DFT results

When a Ga atom (bonded to 5 O; 3.63 Å from the defect) at an O vacancy holding one H (charge +1; as H on metal; the missing O was bonded to 1 In and 3 Zn; nearest metals Zn at 1.9 Å, Zn at 1.9 Å, Zn at 2.3 Å, In at 2.4 Å and Ga at 3.6 Å) in a-InGaZnO4 model prepared by cooling at 270 K/ps is calculated with r2SCAN (remark: not checked against measurements; a learned potential made the glass; without the cell's charged background, about 0.2 eV higher per unit of positive charge; with the core hole its sign may differ), the initial-state Ga 1s core-level shift (CLS) from the mean Ga binding energy in the defect-free film is -0.03 eV and the initial-state gallium 1s core-electron binding energy minus that of the same atom without the defect is 0.12 eV.